amorphous InGaZnO4, O atom (neighbours Ga at 1.86 Å (which has 4 O), Zn at 1.98 Å (4 O), Zn at 2.24 Å (4 O), In at 2.25 Å (5 O); 2.43 Å from the defect) at an O vacancy (charge +2; the missing O was bonded to 2 In, 1 Ga and 1 Zn; nearest metals Ga at 2.1 Å, In at 2.4 Å, Zn at 2.6 Å, In at 2.8 Å and Zn at 3.2 Å) by r²SCAN (remark: such values missed their lab check; a learned potential made the glass; includes a lasting rearrangement of the glass) => quadrupole coupling C_Q of ¹⁷O 2.59 MHz, field-gradient asymmetry η 0.67